compound, space group, system, functional, remark, result
Au6Ca2Sb, -, "thin (10-10)-oriented layer, ca. 11 Å thick, in the ordered crystal's own setting, outermost Au sites occupied by Ag", HSE12s, -, density of states within about 0.2 eV of the Fermi level 0.366 states/eV per atom
CuIr, -, "thin (110)-oriented layer, ~8 Å slab cut parallel to {110} of the tetragonal parent structure, with Ag occupying the outermost Cu sites", OFR2, -, density of states within about 0.2 eV of the Fermi level 1.074 states/eV per atom
Ge2MnRhSr, -, "thin (100)-oriented layer, ca. 8 Å thick", r2SCAN, -, density of states within about 0.2 eV of the Fermi level 0.518 states/eV per atom; spin polarisation near the Fermi level 15.91 %; largest spin moment on one atom 3.852 μB
Al5Fe4Ni(1 1 0) surface, No. 123, 6.1 Å thick film, PBEsol, -, density of states within about 0.2 eV of the Fermi level 1.095 states/eV per atom; largest spin moment on one atom 1.768 μB
C54 Ge2Ti(0 0 1) surface, -, 4.4 Å thick film, WC, -, density of states within about 0.2 eV of the Fermi level 0.730 states/eV per atom
CuScY(1 1 0) surface, No. 107, 14.1 Å thick film, BLYP, -, density of states within about 0.2 eV of the Fermi level 1.380 states/eV per atom
MgRuNiAl, F-43m, "(110) surface, 16.8 Å film", MVS, doubtful, density of states within about 0.2 eV of the Fermi level 0.567 states/eV per atom
Ca5In4Zn(1 1 0) surface, No. 123, 10.7 Å thick film, LDA, "doubtful: the cells may differ in a second way, such as a distortion that only some of them made, so their differences needn't come from the stated change", density of states within about 0.2 eV of the Fermi level 0.566 states/eV per atom
PtPdTe3S, P3m1, "sheet, 2 layers", r2SCAN+D3(BJ), "doubtful: the average over energy may be far from the value at the Fermi level itself, and can even change the other way", density of states within about 0.2 eV of the Fermi level 0.431 states/eV per atom
Au2InSb, No. 166, -, HSE06, -, density of states within about 0.2 eV of the Fermi level 0.389 states/eV per atom; mean Fermi velocity 12.28 10⁵ m/s
B2Ta(1 0 0) surface, No. 141, 4.8 Å thick film, r2SCAN+rVV10, -, density of states within about 0.2 eV of the Fermi level 0.365 states/eV per atom
CHfN3Zr3(1 1 0) surface, No. 99, 11.4 Å thick film, rev-vdW-DF2, doubtful, density of states within about 0.2 eV of the Fermi level 0.351 states/eV per atom
AgBrCl, No. 11, -, HSE12s+SOC, -, density of states within about 0.2 eV of the Fermi level 0.619 states/eV per atom
Ag5In2Sn2, P-1, "(010) surface, 10.1 Å film", HSE06, doubtful, density of states within about 0.2 eV of the Fermi level 0.281 states/eV per atom
Pd3Te2, Cmcm, "(110) surface, 11.1 Å film", HSE06, doubtful, density of states within about 0.2 eV of the Fermi level 0.368 states/eV per atom
Pt4Cu, R-3m, "(10-11) surface, 7.1 Å film", r2SCAN, -, density of states within about 0.2 eV of the Fermi level 1.409 states/eV per atom
Al2CrIr(1 1 0) surface, No. 225, 8.5 Å thick film, r2SCAN, -, density of states within about 0.2 eV of the Fermi level 0.364 states/eV per atom; spin polarisation near the Fermi level -1.95 %; largest spin moment on one atom 3.629 μB
MoRh2Zn(1 1 0) surface, No. 123, 3.9 Å thick film, PBEsol, -, density of states within about 0.2 eV of the Fermi level 1.180 states/eV per atom
Zr2RuGe2, P4/mbm, -, v2-sregTM, -, density of states within about 0.2 eV of the Fermi level 0.342 states/eV per atom
AuCuGaSc(1 1 0) surface, No. 216, 4.5 Å thick film, r2SCAN+SOC, -, density of states within about 0.2 eV of the Fermi level 0.446 states/eV per atom
Co9Ta2W(0001) surface, No. 164, 12.4 Å thick film, r2SCAN, -, density of states within about 0.2 eV of the Fermi level 1.022 states/eV per atom
BiRuSc2(1 1 0) surface, No. 123, 6.9 Å thick film, HSE06, doubtful, density of states within about 0.2 eV of the Fermi level 0.632 states/eV per atom
AuCuInY, -, "thin (110)-oriented layer, thickness of about 10 Å, with substitution of the outermost Au by Cd", r2SCAN, -, density of states within about 0.2 eV of the Fermi level 0.536 states/eV per atom
CHf2Sb, No. 166, -, r2SCAN+rVV10, -, density of states within about 0.2 eV of the Fermi level 0.461 states/eV per atom; mean Fermi velocity 5.568 10⁵ m/s
AsBi2La4N2(0 1 0) surface, No. 12, 6.2 Å thick film, r2SCAN+SOC, -, density of states within about 0.2 eV of the Fermi level 0.280 states/eV per atom
NbCoSi, P4/nmm, "(001) surface, 6.2 Å film", r2SCAN+rVV10, -, density of states within about 0.2 eV of the Fermi level 0.621 states/eV per atom
HfWO4, -, "(100) film, about 10 Å thick ({110} on the underlying tetragonal axes)", PBEsol, -, density of states within about 0.2 eV of the Fermi level 0.439 states/eV per atom
Hf2Se4Te2Ti, No. 8, "two-dimensional (2D) nanosheet, thickness of 2 layers", optB88-vdW, -, density of states within about 0.2 eV of the Fermi level 0.256 states/eV per atom
CaCoGe2Mn(1 0 0) surface, No. 119, 5.9 Å thick film, PBEsol, -, density of states within about 0.2 eV of the Fermi level 0.687 states/eV per atom; largest spin moment on one atom 3.005 μB
TaMo8, I4/mmm, -, PBEsol, -, density of states within about 0.2 eV of the Fermi level 0.555 states/eV per atom
Al5Co2NiRu2, No. 38, -, PBEsol, -, density of states within about 0.2 eV of the Fermi level 0.360 states/eV per atom; shear modulus (Hill average) 119.2 GPa; Young's modulus (Hill average) 297.6 GPa; largest spin moment on one atom 0.095 μB; Poisson's ratio (Hill average) 0.248; longitudinal speed of sound in a polycrystal 7.132 km/s
AgGaZn, No. 107, -, r2SCAN+rVV10, -, density of states within about 0.2 eV of the Fermi level 0.204 states/eV per atom; mean Fermi velocity 13.48 10⁵ m/s